Computed values

crystal; space group; functional; result
AgCuGaF6; No. 15; r2SCAN+U; "field gradient Vzz (Ga) -1.90 ×10²¹ V/m²; field gradient's asymmetry (Ga) 0.81; quadrupole coupling size (Ga) 7.84 MHz; highest NQR line (Ga) 4.33 MHz"
Y4AsTe2S; P2/m; r2SCAN+rVV10; "field gradient Vzz (As) 0.67 ×10²¹ V/m²; field gradient's asymmetry (As) 0.77; quadrupole coupling size (As) 5.01 MHz; highest NQR line (As) 2.74 MHz; field gradient Vzz (S) 0.49 ×10²¹ V/m²; field gradient's asymmetry (S) 0.53"
BeC4O4·4H2O; No. 63; r2SCAN+rVV10; "field gradient Vzz (Be) 0.063 ×10²¹ V/m²; field gradient's asymmetry (Be) 0.94; quadrupole coupling size (Be) 0.081 MHz; highest NQR line (Be) 0.046 MHz"
Sr2PdAl7; No. 115; r²SCAN; "field gradient Vzz (Sr) -1.65 ×10²¹ V/m²; field gradient's asymmetry (Sr) 0.64; quadrupole coupling size (Sr) 12.2 MHz; highest NQR line (Sr) 1.96 MHz; field gradient Vzz (Pd) -1.99 ×10²¹ V/m²; field gradient's asymmetry (Pd) 0.00"
Sr6CuAg2; No. 12; r²SCAN; "field gradient Vzz (Cu) 0.83 ×10²¹ V/m²; field gradient's asymmetry (Cu) 0.34; quadrupole coupling size (Cu) 4.40 MHz; highest NQR line (Cu) 2.24 MHz; field gradient Vzz (Ag) -2.92 ×10²¹ V/m²; field gradient's asymmetry (Ag) 0.69"
Y3RuIn3Si2; P-62m; r²SCAN; "field gradient Vzz (Y) 3.06 ×10²¹ V/m²; field gradient's asymmetry (Y) 0.91; field gradient Vzz (Ru) 5.45 ×10²¹ V/m²; field gradient's asymmetry (Ru) 0.00; quadrupole coupling size (Ru) 60.6 MHz; highest NQR line (Ru) 18.2 MHz"
YSc2Ni4Si4; No. 71; r²SCAN; "field gradient Vzz (Y) 2.00 ×10²¹ V/m²; field gradient's asymmetry (Y) 0.20; field gradient Vzz (Sc) -1.34 ×10²¹ V/m²; field gradient's asymmetry (Sc) 0.87; quadrupole coupling size (Sc) 7.13 MHz; highest NQR line (Sc) 1.40 MHz"
Mg5Rh; C2/m; r²SCAN; "field gradient Vzz (Rh) 2.18 ×10²¹ V/m²; field gradient's asymmetry (Rh) 0.67"